Within GLLB-SC, Mg3SiGe2N6 in P31m, trigonal is found to have a theoretical band gap of 1.77 eV.